Calculated properties

MgCoF5 (space group C2/c) was studied in PBEsol+DMFT (remark: not the ground state), where its largest lasting moment of a d shell in the paramagnet equals 3.807 μB and its largest instantaneous moment of a d shell equals 3.829 μB.
A neutral Zn vacancy (8-fold site) in Ca2AgZn5 (space group P21/m) (32-atom cell) was studied in HISS, where its density of states within about 0.4 eV of the Fermi level equals 0.376 states/eV per atom.
Bi substituting for Ti (site 2 of 2) in TiAl3 (space group I4/mmm) (25% Bi) was studied in LDA, where its density of states within about 0.4 eV of the Fermi level equals 0.371 states/eV per atom.
Within PBEsol, Sn substituting for Pt (SnPt) (next to 6 Te) in Pt₂Te₃ (space group R3̄m) (site fraction 1/16) is found to have a substitution energy of 1.15 eV.
The (0001) face of tricopper silicide (Cu₃Si) (space group P6₃/mmc) (film 6.1 angstroms in thickness) was studied in BEEF-vdW (remark: doubtful), where its density of states within about 0.2 eV of the Fermi level equals 0.350 states/eV per atom.
AgInTeSe (space group P21) was studied in PBEsol, where its volume equals 30.2 Å³/atom.
A neutral S-site vacancy (VS) (site 3 of 3) in ZrSnS₃Se (space group Cm) (36-atom supercell) was studied in r2SCAN+D3(BJ), where its mean outward shift of the defect site's first shell of neighbours equals 0.359 Å and its largest shift of a host atom equals 0.382 Å.
Nb₄C₅ (space group I4/m) was studied in PBEsol, where its density of states within about 0.4 eV of the Fermi level equals 0.412 states/eV per atom.
The (010) face of Bi₂InS₄Cl (space group C2/m) (film 5.8 angstroms in thickness) was studied in r2SCAN, where its electron affinity equals 4.24 eV.
Within r2SCAN, Ca substituting for Ti (CaTi) in half-Heusler TiPtGe (space group F4̄3m) (site fraction 1/8) is found to have a lattice constant a of 6.006 Å, a mean distance from the doped site to its 4 nearest neighbours of 2.735 Å and a change in volume per atom of 2.830 %.
Within LDA, Hf3SnS4Se4 (space group P3m1) is found to have a calculated widest gap near the Fermi level of 0.451 eV and a calculated gap between filled and empty levels of 0.451 eV.
Within PBEsol, a neutral Cu-site vacancy (VCu) in La₂Pd₂Cu (space group Immm) (40-atom supercell) is found to have a density of states within about 0.4 eV of the Fermi level of 0.764 states/eV per atom.
Rh3CoRu3Ti (space group Pmm2) was studied in PET-OMat-S (machine-learned potential), where its volume equals 13.7 Å³/atom.
Within optB88-vdW, As substituting for C in Sn2Si5C (space group Pm) (1 in 4) is found to have a density of states within about 0.4 eV of the Fermi level of 0.200 states/eV per atom.
Within r2SCAN, Ta5TiIn2 (space group I4/mmm) is found to have a density of 13.24 g/cm³, a mean distance to the nearest neighbour of 2.855 Å, a lattice constant a of 4.826 Å, a lattice constant c of 12.73 Å, a mean distance from Ti to its 8 nearest neighbours of 2.819 Å and a mean distance from Ta to its 8 nearest neighbours of 2.872 Å.
Within HSE06, Ni substituting for Al in wurtzite AlN (space group P63mc) (1 in 36) is found to have a lattice constant a of 3.107 Å, a lattice constant c of 4.973 Å, a mean distance from the doped site to its 4 nearest neighbours of 1.932 Å and a change in volume per atom of 0.181 %.